Simulation summary

## C$_{2}$O$_{6}$Ti in P2$_{1}$/c, No. 14
the study of doping limits (r²SCAN+rVV10, against HSE06's band edges) results
upper limit of the Fermi level under n-type doping, measured down from the CBM: -0.62 eV

## B$_{3}$InO$_{6}$ in C2, No. 5
the study of doping limits (r²SCAN, against HSE06's band edges) results
upper limit of the Fermi level under n-type doping, measured down from the CBM: -0.39 eV
p-type pinning energy relative to the VBM: 0.74 eV

## AlInMgTe$_{4}$ in I$\bar{4}$, No. 82
the study of doping limits (r²SCAN, against HSE06's band edges) results
upper limit of the Fermi level under n-type doping, measured down from the CBM: 0.52 eV
p-type pinning energy relative to the VBM: 0.81 eV
lower of the two doping limits, each measured into the gap from its band edge: 0.52 eV

## AlGaSb$_{2}$ in R3m, No. 160
the study of doping limits (r²SCAN+rVV10, against HSE06's band edges) results
upper limit of the Fermi level under n-type doping, measured down from the CBM: -0.27 eV
p-type pinning energy relative to the VBM: -0.70 eV
lower of the two doping limits, each measured into the gap from its band edge: -0.70 eV

## Ge$_{8}$STe$_{7}$ in P$\bar{1}$, No. 2
the study of doping limits (r²SCAN+rVV10, against HSE06's band edges) results
upper limit of the Fermi level under n-type doping, measured down from the CBM: 0.20 eV
p-type pinning energy relative to the VBM: -0.48 eV

## TlTaS3 in Pnma
the study of doping limits (r²SCAN, against HSE06's band edges) results
upper limit of the Fermi level under n-type doping, measured down from the CBM: -0.17 eV
p-type pinning energy relative to the VBM: 0.25 eV

## ZrCuSiAs-type AsLaOZn
the study of doping limits (r²SCAN, against HSE06's band edges) results
upper limit of the Fermi level under n-type doping, measured down from the CBM: 0.21 eV
p-type pinning energy relative to the VBM: -0.82 eV

## Ti6In2O in Fm-3m
the study of doping limits (r²SCAN, against HSE06's band edges) results
upper limit of the Fermi level under n-type doping, measured down from the CBM: -0.25 eV
p-type pinning energy relative to the VBM: -0.15 eV

## Ge$_{2}$SeTe in Pm, No. 6
the study of doping limits (r²SCAN+rVV10, against HSE06's band edges) results
upper limit of the Fermi level under n-type doping, measured down from the CBM: 0.45 eV
p-type pinning energy relative to the VBM: -0.75 eV
lower of the two doping limits, each measured into the gap from its band edge: -0.75 eV

## ErLiO$_{8}$W$_{2}$ in P2/c, No. 13
the study of doping limits (r²SCAN, against HSE06's band edges) results
upper limit of the Fermi level under n-type doping, measured down from the CBM: 0.77 eV
p-type pinning energy relative to the VBM: 2.20 eV

## MgO$_{3}$Sn$_{2}$ in Pnma, No. 62
the study of doping limits (r²SCAN, against HSE06's band edges) results
upper limit of the Fermi level under n-type doping, measured down from the CBM: 0.42 eV
p-type pinning energy relative to the VBM: -0.11 eV

## AsBe$_{2}$P$_{3}$Sn$_{2}$ in C2, No. 5
the study of doping limits (r²SCAN, against HSE06's band edges) results
upper limit of the Fermi level under n-type doping, measured down from the CBM: 0.11 eV
p-type pinning energy relative to the VBM: -0.18 eV

## Ag$_{2}$CdSe$_{3}$SiTe in Cm, No. 8
the study of doping limits (r²SCAN+rVV10, against HSE06's band edges) results
upper limit of the Fermi level under n-type doping, measured down from the CBM: 0.56 eV
p-type pinning energy relative to the VBM: 0.06 eV
lower of the two doping limits, each measured into the gap from its band edge: 0.06 eV

## BiS$_{3}$Sb in Pnma, No. 62
the study of doping limits (r²SCAN+rVV10, against HSE06's band edges) results
upper limit of the Fermi level under n-type doping, measured down from the CBM: 0.082 eV
p-type pinning energy relative to the VBM: 0.49 eV

## AlNaP$_{2}$S$_{6}$ in Fdd2, No. 43
the study of doping limits (r²SCAN, against HSE06's band edges) results
upper limit of the Fermi level under n-type doping, measured down from the CBM: 1.28 eV
p-type pinning energy relative to the VBM: 0.79 eV
larger of the n-type and p-type doping limits: 1.28 eV

## AgAs$_{2}$In$_{3}$Se$_{2}$ in P$\bar{4}$m2, No. 115
the study of doping limits (r²SCAN+rVV10, against HSE06's band edges) results
upper limit of the Fermi level under n-type doping, measured down from the CBM: -0.46 eV
p-type pinning energy relative to the VBM: 0.37 eV
lower of the two doping limits, each measured into the gap from its band edge: -0.46 eV